Calculated properties

1. gaseous Ni(C2Me2)(CO)3, C2Me2: 2-butyne: PBE0-D3(BJ) dipole moment 3.04 D, E(HOMO) -6.48 eV, computed ε<sub>LUMO</sub> − ε<sub>HOMO</sub> 5.55 eV, zero-point vibrational energy (ZPVE) 288.7 kJ mol⁻¹, S° at T = 298 K 497 J/(mol K), calculated harmonic wavenumber of the strongest IR absorption band 2110 cm^-1
2. isolated neutral O–Ru atom pair, lowest electronic state located, positive if the negative end points away from Ru: scalar-relativistic r2SCAN dipole moment with the atoms 0.45 Å apart -1.18 D, dipole moment with the atoms 0.5 Å apart -2.43 D, dipole moment with the atoms 0.6 Å apart -2.17 D, dipole moment with the atoms 0.7 Å apart -4.54 D, dipole moment with the atoms 0.8 Å apart -4.90 D, dipole moment with the atoms 0.9 Å apart -4.67 D